α-cristobalite SiO₂(101) slab with single (Q3) silanols at a coverage of 4.9 nm⁻², Ni atom (in a molecule with no bond to the surface; bonded to 4 O) of intact adsorbed Ni(acac)2, coverage = 0.61/nm2 by HSE06 ΔSCF on r2SCAN+rVV10 geometries (remark: not checked against measurements; less sure for a transition metal in a compound) => core-level Ni 2p3/2 binding-energy shift (relative to Ni bonded to 4 O in gaseous Ni(acac)2) 0.80 eV